Computed values

## Ti(OiPr)4 adsorbed on 4H-SiC(0001), with one OH on each top Si atom, coverage 0.56 per nm², intact
rev-vdW-DF2//r²SCAN+rVV10 results
remark: not checked against measurements; an idealized termination
E_slab+ads − E_slab − E_ads,free: -0.99 eV

## dichloro(tetramethylethylenediamine)cobalt adsorbed on α-cristobalite SiO2(101) with 4.9 single silanols per nm², coverage 0.61 per nm², intact
HSE06-D3//r²SCAN+rVV10 results
remark: the same calculation in r2SCAN+rVV10 missed its lab check
E_slab+ads − E_slab − E_ads,free: -1.37 eV

## HCl adsorbed on bare tetragonal SrTiO3(001), SrO-ended, coverage 0.83 per nm², intact
HSE06-D3//r²SCAN+rVV10 results
remark: not checked against measurements; the real surface's reconstruction is left out; at best metastable, as a reacted form is lower in r2SCAN+rVV10
E_slab+ads − E_slab − E_ads,free: -0.34 eV

## NbCl5 on fluorinated α-Al2O3(0001) with 15.3 bridging F/nm², coverage 0.73 per nm², intact
r²SCAN+rVV10 results
remark: not checked against measurements
E_slab+ads − E_slab − E_ads,free: -0.39 eV

## O2 on clean hexagonal La2O3(0001), coverage 0.83 per nm², intact
rev-vdW-DF2//r²SCAN+rVV10 results
remark: not checked against measurements
E_slab+ads − E_slab − E_ads,free: -0.12 eV

## CF2 on the chlorinated (-111) surface of monoclinic HfO2, carrying 2.3 terminal and 6.9 bridging Cl per nm², coverage 0.76 per nm², intact
ωB97M-V//r²SCAN+rVV10 results
remark: not checked against measurements; at best metastable, as a reacted form is lower in r2SCAN+rVV10
E_slab+ads − E_slab − E_ads,free: -0.18 eV

## TiCl3 adsorbed on C54-TiSi2(111) with Si termination
optB88-vdW//rev-vdW-DF2 results
remark: the same calculation in rev-vdW-DF2 missed its lab check
chemisorption or physisorption energy (negative if bound): -1.98 eV
reaction energy of formation from solid titanium, gaseous HCl and gaseous H2: -4.90 eV

## BF3 adsorbed on the Ru (0001) facet
RPBE//rev-vdW-DF2 results
remark: the same calculation in rev-vdW-DF2 missed its lab check
chemisorption or physisorption energy (negative if bound): 0.11 eV
E_form (ref. HF(g), BH3(g), H2(g)): -3.69 eV

## SiMe3(OMe) adsorbed on Mo(110), with half a layer of O in threefold hollows (2×1), coverage 0.89 per nm², intact
r²SCAN+rVV10 results
remark: not checked against measurements; at best metastable, as a reacted form is lower in r2SCAN+rVV10
E_slab+ads − E_slab − E_ads,free: -0.95 eV

## InMe3 adsorbed on hydroxylated anatase TiO2(001), with 4.7 terminal OH per nm², coverage 0.78 per nm², intact
RPA@PBEsol//r²SCAN+rVV10 results
remark: not checked against measurements; the real surface's reconstruction is left out
E_slab+ads − E_slab − E_ads,free: -0.81 eV

## HCOOH(ads) on β-Si3N4(0001), surface termination 6.0 OH/nm² + 6.0 NH/nm², coverage 0.67 per nm², intact
RPBE-D3//r²SCAN+rVV10 results
remark: not checked against measurements; the surface is metastable, as it has a lower form
E_slab+ads − E_slab − E_ads,free: -0.55 eV

## BH2OC(CH3)(CHC(CH3)(O)) adsorbed on the Ir (111) facet
RPBE//rev-vdW-DF2 results
remark: the same calculation in rev-vdW-DF2 missed its lab check; some starts fell apart, so it may be short-lived
chemisorption or physisorption energy (negative if bound): -0.09 eV
E_f (vs. BH3(g), H2O(g), CH4(g), H2(g)): 4.55 eV